Calculated properties

1. tetragonal Pt-Pd-In compound PtPd2In (P4/mmm): PET-OMat-S (machine-learned potential) second-order elastic constant C44 68.03 GPa, Hill-averaged Poisson ratio 0.373, longitudinal wave velocity of the polycrystalline aggregate 4.028 km/s, speed of sound (shear waves, polycrystal) 1.815 km/s, Debye characteristic temperature from elastic data 239.5 K
2. orthorhombic Co-Pt-Pd compound CoPtPd2 (Pmm2): WC density of states within about 0.2 eV of the Fermi energy 1.024 states/eV per atom, ⟨v_F⟩ 3.409 10⁵ m/s, electron spin polarization in an energy window around E_F -46.02 %, highest spin magnetic moment among all atomic sites 2.043 μB
3. tetragonal scandium silver chromium oxide (ScAgCr2O8) (I-4m2), at 4 GPa: DFT (PBEsol) electron band mass 1.25 mₑ
4. monoclinic hafnium zirconium palladium arsenide (HfZr2Pd4As4) (Pm), +2.25% uniaxial strain along [001]: DFT (PBEsol) (remark: doubtful: the average over energy may be far from the value at the Fermi level itself, and can even change the other way) density of states within about 0.4 eV of the Fermi energy 0.256 states/eV per atom
5. monoclinic Co-Ni-Cu compound Co3Ni3Cu (Cm): hybrid DFT (HSE06) magnetization M 1.2 Bohr magnetons per atom
6. orthorhombic Hf2VSi2Ge (Cmmm): r2SCAN+SOC calculated bandgap energy 0.0 eV
7. cubic Cs3AsS4 (I-43m): DFT (PBEsol) (remark: doubtful: the cell is unstable against strain in DFT) second-order elastic constant C11 32.71 GPa, second-order elastic constant C12 4.73 GPa, second-order elastic constant C44 -5.08 GPa
8. rhombohedral sodium scandium bismuth oxide (NaSc2BiO6) (R3): HLE17 (remark: doubtful) directionally averaged hole effective mass (harmonic mean) 5.582 mₑ
9. orthorhombic potassium sulfide (K2S3) (Cmc2_1), +0.8% uniaxial strain along [100]: evGW0@r2SCAN calculated bandgap energy 3.4 eV
10. tetragonal lead tin oxide (PbSnO3) (P4mm): DFT (PBEsol) electron band mass 0.26 mₑ
11. Ta3N5 (Cmcm), -3% uniaxial strain along [100]: DFT (r2SCAN) (remark: doubtful) directionally averaged hole effective mass (harmonic mean) 0.529 mₑ
12. monoclinic Co-Pd-Ni compound Co3PdNi4 (Cm): PET-OMat-S (machine-learned potential) (remark: without LO-TO splitting) highest-frequency Γ mode without LO–TO splitting 286 cm-1
13. HoSb2O4I (P4/mmm): mBEEF (remark: doubtful: it includes the strain energy of another functional's geometry) ΔE_f -2.0 eV per atom
14. tetragonal Sn3GeSi2 (I-4m2): hybrid DFT (HSE06) V/N 28 Å³/atom
15. orthorhombic Au-Cu compound Au7Cu (Cmmm): DFT (r2SCAN) lowest zone-centre optic mode frequency (negative when imaginary) 38.38 cm-1
16. Zn4HgS4Te (Cm): Stillinger-Weber (force field) polycrystalline shear modulus in the Voigt-Reuss-Hill approximation 27.84 GPa, isotropic Young's modulus in the Voigt–Reuss–Hill (VRH) scheme 75.22 GPa, Hill-averaged Poisson ratio 0.351, longitudinal wave velocity of the polycrystalline aggregate 4.771 km/s, speed of sound (shear waves, polycrystal) 2.287 km/s, Debye characteristic temperature from elastic data 271.6 K